Calculated properties

Calculations on BaIrSn₂Ge (space group I4mm, #107) with r²SCAN yield a modulus of the iridium nuclear quadrupole coupling e²Qq/h of 35.0 MHz and a highest-frequency Ir NQR line of 17.5 MHz. Calculations on Sr₂ZnRhO₆ (space group I4/m, #87) with r2SCAN+SOC yield a Rh orbital magnetic moment (spin quantization axis along c) of 0.010 μ_B and a μ_orb of Rh (spins ∥ a) of 0.013 μ_B. Calculations on amorphous Ga₁₉S₈₁ with r2SCAN+rVV10 yield an energy of formation of -0.259 eV/atom. With r2SCAN+rVV10 with HSE06 band edges, we obtain for I4/mmm Bi2O2Te(103) on F-43m TiNiSn(110) a ΔE_c (Bi₂O₂Te relative to TiNiSn) of -0.49 eV. With r2SCAN+rVV10, we obtain for Ba2InAlTe5 (space group Cmc21) a root-mean-square displacement of Ba along one axis at 0 K of 0.043 Å, a root-mean-square displacement of In along one axis at 0 K of 0.045 Å, a root-mean-square displacement of Al along one axis at 0 K of 0.055 Å and a root-mean-square displacement of Te along one axis at 0 K of 0.043 Å. Calculations on La4GeP2 (space group Cmcm) with r2SCAN+rVV10 yield a magnetic moment per atom of 0.00 μB/atom. With r2SCAN+SOC, we obtain for p-type carriers in WMo₃S₈ (space group P-6m2, #187) (remark: The undoped crystal's own electrons and holes change the coefficient by 10 μV/K or more up to 10¹⁸ per cm³ at 900 K, and the second set's often at heavier doping and lower temperature too. Those values hang on the gap, and on giving electrons and holes the same relaxation time. r2SCAN usually makes a gap too narrow) a maximum PF/τ at room temperature with a Seebeck coefficient of at least 100 μV/K in magnitude of 2.5 ×10¹⁰ W/(m K² s), a maximum PF/τ at 600 K with a Seebeck coefficient of at least 100 μV/K in magnitude of 8.1 ×10¹⁰ W/(m K² s) and a maximum PF/τ at 900 K with a Seebeck coefficient of at least 100 μV/K in magnitude of 18 ×10¹⁰ W/(m K² s). Calculations on MnPtSi (space group Pnma, #62) with r2SCAN+SOC yield a Mn orbital magnetic moment (spin quantization axis along c) of 0.020 μ_B, a Pt orbital magnetic moment (spin quantization axis along c) of -0.001 μ_B, a Si orbital magnetic moment (spin quantization axis along c) of -0.004 μ_B, an orbital magnetic moment of manganese with spins along the b axis of 0.026 μ_B, an orbital magnetic moment of platinum with spins along the b axis of 0.003 μ_B and an orbital magnetic moment of silicon with spins along the b axis of -0.003 μ_B. Calculations on GaPO4 (space group C2221) (at 300 K) with r²SCAN yield a lattice thermal conductivity of 6.0 W/m-K, a κ_lat without phonon-isotope scattering of 6.0 W/m-K, a phonon thermal conductivity for a grain size of 100 nm of 4.2 W/m-K, a phonon thermal diffusivity of 3.2 mm²/s and a heat-capacity-weighted anharmonic linewidth (% of frequency) of 2.1. Calculations on Mn on Sb's site in Sr2YSbO6 (space group P21/c) (in the growth that favours it most) with r2SCAN with HSE06 band edges yield a formation energy E_f of the defect with charge +2 for a Fermi level at the top of the valence band of 0.74 eV, a formation energy E_f of the defect with charge +1 for a Fermi level at the top of the valence band of 0.77 eV, a formation energy E_f of the defect with charge 0 for a Fermi level at the top of the valence band of 1.71 eV and a formation energy E_f of the defect with charge -1 for a Fermi level at the top of the valence band of 2.97 eV. Calculations on Cs₂Te₃ (space group Cmc2₁, #36) with r2SCAN+rVV10 shifted to the HSE06 gap yield a direct-transition absorption coefficient α(589 nm) of 21 per μm. Calculations on the GST124(0001)/hexagonal molybdenum ditelluride (0001) heterointerface with r2SCAN+rVV10 with HSE06 band edges (remark: this method missed its lab check) yield a ΔE_c (GeSb₂Te₄ relative to MoTe₂) of -0.33 eV. Calculations on Ba₂HoReO₆ (space group Fm-3m, #225) with r²SCAN (remark: With all its spins parallel, the crystal lies 7.6 meV per spin above this order in r2SCAN, which is far more than in the model. So its spins don't follow the model, and none of these values can be relied on) yield a θ_CW without 4f moments of 66 K. Calculations on Mn on Zn's site in Ba3ZnON2 (space group P4/mmm) with HSE06 yield a charge-state transition level (+1/0) referenced to the VBM of 0.78 eV, a charge-state transition level (+1/0) under the CBM of 0.51 eV, a charge-state transition level (0/-1) referenced to the VBM of 0.89 eV and a charge-state transition level (0/-1) under the CBM of 0.40 eV. Calculations on K₂EuI₄ (space group Pbam, #55) with r2SCAN+U yield a T_CW of 0.46 K. With r²SCAN, we obtain for VCrFeGa (space group F-43m) a shortest Cr–Ga distance of 2.57 Å, a shortest V–Cr distance of 2.57 Å and a shortest V–Fe distance of 2.57 Å. With HSE06, we obtain for BaTaNiS3 (space group P21/m) a calculated bandgap energy of 0.68 eV. With HSE06+SOC, we obtain for p-type carriers in SnN₂S₂ (space group C2/m, #12) a (S²σ/τ)_max at room temperature of 46 ×10¹⁰ W/(m K² s) and a (S²σ/τ)_max at T = 600 K of 67 ×10¹⁰ W/(m K² s). With HSE06+SOC, we obtain for HfZrS₆ (space group Pm, #6) a conductivity-to-relaxation-time ratio (undoped, most conductive direction, 900 K) of 0.00016 ×10¹⁸ per Ω m s, a σ_2/τ (undoped, 900 K) of 3.9e-05 ×10¹⁸ per Ω m s and a σ_3/τ (undoped, 900 K) of 5.7e-06 ×10¹⁸ per Ω m s. Calculations on RbPbPS₄ (space group P2₁2₁2₁, #19) (at 300 K) with r2SCAN+rVV10 yield a 50% quantile of the κ_L-weighted phonon frequency distribution for a 100 nm grain size of 24 cm-1 and a 90% quantile of the κ_L-weighted phonon frequency distribution for a 100 nm grain size of 215 cm-1. With r2SCAN+rVV10, we obtain for TeSe₂ (space group P2₁, #4) (at 300 K) a force from third-order IFCs as % of that from second-order IFCs at classical thermal displacements of 21, a four-phonon scattering as a percentage of all scattering of heat-carrying phonons of 10 and a percentage contribution of tunneling to thermal conductivity of 5. With r2SCAN+SOC, we obtain for Mn₂Ni₉Ge (space group P4/mmm, #123) a Mn orbital magnetic moment (spin quantization axis along c) of 0.013 μ_B and a μ_orb of Mn (spins ∥ a) of 0.013 μ_B. With r²SCAN, we obtain for Ca3AuAl3Si2 (space group P-62m) a principal component of the electric field gradient at the gold site of 1.49 ×10²¹ V/m² and an EFG asymmetry parameter η at the Au site of 0.00. With r²SCAN, we obtain for the 197Au Mössbauer spectrum of Ba5Pd2Au (space group I4/mcm) a quadrupole splitting ΔE_Q of Au of -1.72 mm/s, a principal component of the electric field gradient at the gold site of -16.2 ×10²¹ V/m² and an EFG asymmetry parameter η at the Au site of 0.00.